Simulation summary

- gaseous IrCp(CO), name: carbonyl(cyclopentadienyl)iridium: ωB97M-V//ωB97X-D3(BJ) (remark: a ground state's spin is unsure) C 2p component of the MO emptied upon vertical ionization 34 %, Ir 5d component of the MO emptied upon vertical ionization 32 %, Ir 6s component of the MO emptied upon vertical ionization 26 %, share of the vertical-ionization hole orbital not accounted for by the isolated atoms' occupied shells 4 %, rms radius of the hole orbital for vertical ionization 1.9 Å
- gaseous Al(iPr)3, name: triisopropylaluminium: ωB97M-V//ωB97X-D3(BJ) C 2p component of the MO emptied upon vertical ionization 67 %, H 1s component of the MO emptied upon vertical ionization 16 %, Al 3p component of the MO emptied upon vertical ionization 11 %, rms radius of the hole orbital for vertical ionization 2.2 Å
- gaseous CH2OH, name: hydroxymethyl radical: ωB97M-V//ωB97X-D3(BJ) C 2p component of the MO emptied upon vertical ionization 73 %, O 2p component of the MO emptied upon vertical ionization 22 %, rms radius of the hole orbital for vertical ionization 1.3 Å
- gaseous GaPhCl2, name: dichloro(phenyl)gallium: ωB97M-V//ωB97X-D3(BJ) C 2p component of the MO emptied upon vertical ionization 98 %, rms radius of the hole orbital for vertical ionization 1.8 Å
- gaseous ZnCl(acac), name: (acetylacetonato)chlorozinc: ωB97M-V//ωB97X-D3(BJ) C 2p component of the MO emptied upon vertical ionization 60 %, O 2p component of the MO emptied upon vertical ionization 33 %, rms radius of the hole orbital for vertical ionization 1.7 Å
- gaseous GaMe(AsH3), name: (arsine)(methyl)gallium: ωB97M-V//ωB97X-D3(BJ) C 2p component of the MO emptied upon vertical ionization 31 %, Ga 4s component of the MO emptied upon vertical ionization 31 %, Ga 4p component of the MO emptied upon vertical ionization 26 %, H 1s component of the MO emptied upon vertical ionization 4 %, share of the vertical-ionization hole orbital not accounted for by the isolated atoms' occupied shells 5 %, rms radius of the hole orbital for vertical ionization 1.9 Å
- gaseous CuCp(N2), name: (cyclopentadienyl)(dinitrogen)copper: ωB97M-V//ωB97X-D3(BJ) C 2p component of the MO emptied upon vertical ionization 80 %, Cu 3d component of the MO emptied upon vertical ionization 15 %, rms radius of the hole orbital for vertical ionization 1.9 Å
- gaseous MgCpBr, name: bromo(cyclopentadienyl)magnesium: ωB97M-V//ωB97X-D3(BJ) C 2p component of the MO emptied upon vertical ionization 95 %, rms radius of the hole orbital for vertical ionization 1.8 Å
- gaseous Zn(vinyl)2, name: divinylzinc: ωB97M-V//ωB97X-D3(BJ) C 2p component of the MO emptied upon vertical ionization 71 %, H 1s component of the MO emptied upon vertical ionization 16 %, C 2s component of the MO emptied upon vertical ionization 9 %, share of the vertical-ionization hole orbital not accounted for by the isolated atoms' occupied shells 5 %, rms radius of the hole orbital for vertical ionization 2.3 Å
- gaseous BMeF2, name: difluoro(methyl)borane: ωB97M-V//ωB97X-D3(BJ) C 2p component of the MO emptied upon vertical ionization 48 %, F 2p component of the MO emptied upon vertical ionization 32 %, H 1s component of the MO emptied upon vertical ionization 7 %, B 2s component of the MO emptied upon vertical ionization 5 %, rms radius of the hole orbital for vertical ionization 1.5 Å
- gaseous TaEtCl4, name: tetrachloro(ethyl)tantalum: ωB97M-V//ωB97X-D3(BJ) C 2p component of the MO emptied upon vertical ionization 46 %, Cl 3p component of the MO emptied upon vertical ionization 22 %, Ta 5d component of the MO emptied upon vertical ionization 16 %, H 1s component of the MO emptied upon vertical ionization 10 %, rms radius of the hole orbital for vertical ionization 2.0 Å
- gaseous InMe3(PH3), name: trimethyl(phosphine)indium: ωB97M-V//ωB97X-D3(BJ) C 2p component of the MO emptied upon vertical ionization 76 %, In 5p component of the MO emptied upon vertical ionization 11 %, H 1s component of the MO emptied upon vertical ionization 6 %, C 2s component of the MO emptied upon vertical ionization 4 %, rms radius of the hole orbital for vertical ionization 2.1 Å